DFT results

Calculations on CuAuSn8 [C222] with DFT-PBEsol yield an energy of formation of -0.07 eV per atom.
Calculations on Mn4GaGe [Cmcm] with DFT (r2SCAN) yield an energy of formation of -0.11 eV per atom.
Calculations on Fr3K2AgSbP [R3m] with DFT-PBEsol yield an energy of formation of -0.28 eV per atom.
With DFT-PBEsol, we obtain for CoCu5Al [I4mm] an energy of formation of 0.02 eV per atom.
Calculations on Nb4AlSiC2 [P-6m2] with DFT-PBEsol yield an energy of formation of -0.62 eV per atom.
Calculations on LaPt4Ga6 [P-6m2] with OFR2 yield an energy of formation of -0.81 eV per atom.
With MACE-MPA-0 (machine-learned potential), we obtain for BaSrMg2Bi4 [I4mm] an energy of formation of -0.62 eV per atom.
With SOGGA11, we obtain for BaSbAsP [Cm] an energy of formation of -0.54 eV per atom.